Computed values

crystal  case  method  remark  D(0 K) [eV]
fragmentation of gas-phase Fe(CO)4(N2)⁺ to CO⁺ and neutral Fe(CO)3(N2)  -  ωB97M-V//ωB97X-D3(BJ)  not checked against measurements; the double hybrid and the other functionals disagree; far from the other functionals  8.36
gas-phase dissociation SbH2(NEt2)⁻ → SbH2⁻ + NEt2  -  ωB97M-V//ωB97X-D3(BJ)  not checked against measurements; the ion is at best metastable  0.40
gas-phase dissociation Ru(NH2)(hfac)(CO)2⁺ → Ru(NH2)(CO)2 + hfac⁺ (rearranged)  hfac: hexafluoroacetylacetonato  ωB97M-V//ωB97X-D3(BJ)  not checked against measurements  5.65
the gas-phase dissociation TeH(NEt2)⁻ (in loosely held pieces) → TeH⁻ + NEt2  -  ωB97M-V//ωB97X-D3(BJ)  not checked against measurements  0.35
gas-phase dissociation FeCpEt(CO)2⁺ → FeCp(CO)2 + C2H5⁺  -  ωB97M-V//ωB97X-D3(BJ)  not checked against measurements  2.50
gas-phase dissociation Se(NH2)(NHtBu)⁻ → Se(NHtBu) + NH2⁻  -  ωB97M-V//ωB97X-D3(BJ)  not checked against measurements; the ion is at best metastable  1.34
gas-phase dissociation Nb(O)HEt2⁻ (rearranged) → Nb(O)Et2 + H⁻  -  ωB97M-V//ωB97X-D3(BJ)  not checked against measurements  3.08
gas-phase dissociation AsMe2(OiPr)⁻ → AsMe2 + OiPr⁻  -  ωB97M-V//ωB97X-D3(BJ)  not checked against measurements; the ion is at best metastable  0.74
gas-phase dissociation Se(OH)(OtBu)⁻ → Se(OtBu)⁻ + OH  -  ωB97M-V//ωB97X-D3(BJ)  not checked against measurements  1.76
gas-phase dissociation Hf(allyl)(NMe2)3⁺ → Hf(allyl)(NMe2)2⁺ + NMe2  -  ωB97M-V//ωB97X-D3(BJ)  not checked against measurements  2.25
gas-phase dissociation SbCl2(NHtBu)⁻ → SbCl(NHtBu)⁻ + Cl  -  ωB97M-V//ωB97X-D3(BJ)  not checked against measurements  3.43
the gas-phase dissociation VH(vinyl)3⁻ (rearranged) → V(vinyl)3 + H⁻  -  ωB97M-V//ωB97X-D3(BJ)  not checked against measurements  3.22
gas-phase dissociation SiCl(NMe2)3⁺ → SiCl(NMe2)2 + NMe2⁺ (rearranged)  -  ωB97M-V//ωB97X-D3(BJ)  not checked against measurements  2.41
formation of the Cr(CO)4⁻ product ion from gas-phase Cr(CO)4(OH2)⁻ by H2O loss  -  ωB97M-V//ωB97X-D3(BJ)  not checked against measurements  0.46
the gas-phase dissociation Pd(OH)(Me-amd)⁻ → Pd(Me-amd)⁻ (rearranged) + OH  Me-amd: N,N'-dimethylacetamidinato  ωB97M-V//ωB97X-D3(BJ)  not checked against measurements  3.09
gas-phase dissociation Ti(OMe)4(NHMe2)⁻ → Ti(OMe)3(NHMe2) + OCH3⁻  -  ωB97M-V//ωB97X-D3(BJ)  not checked against measurements  2.74
gas-phase dissociation LaCl3(thf)⁺ → LaCl2(thf)⁺ + Cl  thf: tetrahydrofuran  ωB97M-V//ωB97X-D3(BJ)  not checked against measurements  1.03
gas-phase dissociation MgCp(tBu)⁺ → Mg(tBu)⁺ + Cp  -  ωB97M-V//ωB97X-D3(BJ)  not checked against measurements  2.78
gas-phase dissociation NbCl4(OtBu)⁻ → NbCl4 + OtBu⁻  -  ωB97M-V//ωB97X-D3(BJ)  not checked against measurements  4.48
VCl2(NiPr2)⁺ (rearranged) + Cl dissociation channel of gas-phase VCl3(NiPr2)⁺  -  ωB97M-V//ωB97X-D3(BJ)  not checked against measurements; the double hybrid and the other functionals disagree; a ground state's spin is unsure; the ion is at best metastable  2.69